ωB97M-V/SMD//B3LYP-D4 with no outer waters run on [In(C2H3O2)(H2O)5]²⁺ complex in water, octahedral, singlet, ligand bound by 1 carboxyl O; ligand, in any protonation state: acetate finished: Wiberg index of the indium–carboxyl oxygen bond = 0.43, smallest WBI between In and a coordinated water molecule = 0.30, max Wiberg BO for In–aqua bonds = 0.33
ωB97M-V/SMD//B3LYP-D4 with no outer waters run on [In(C3H2O4)(H2O)4]+ in aqueous media, octahedral, singlet, ligand bound by 2 carboxyl O; ligand, in any protonation state: malonate finished: Wiberg index of the indium–carboxyl oxygen bond = 0.41, smallest WBI between In and a coordinated water molecule = 0.29, max Wiberg BO for In–aqua bonds = 0.30
ωB97M-V/SMD//B3LYP-D4 with no outer waters run on [In(C3H6NO2)(H2O)4]²⁺ complex in water, octahedral, singlet, ligand bound by 1 amine N and 1 carboxyl O; ligand, in any protonation state: L-alaninate finished: Wiberg index of the indium–carboxyl oxygen bond = 0.40, ligand amine N–In Wiberg bond order = 0.39, smallest WBI between In and a coordinated water molecule = 0.30, max Wiberg BO for In–aqua bonds = 0.32
ωB97M-V/SMD//B3LYP-D4 with no outer waters run on [In(C6H8N3O2)(H2O)3]²⁺ complex in water, octahedral, singlet, ligand bound by 1 amine N, 1 carboxyl O and 1 ring N, protonated at ring N; ligand, in any protonation state: L-histidinate finished: Wiberg index of the indium–carboxyl oxygen bond = 0.36, In-N(ring) bond order (Wiberg) = 0.41, ligand amine N–In Wiberg bond order = 0.36, smallest WBI between In and a coordinated water molecule = 0.30, max Wiberg BO for In–aqua bonds = 0.31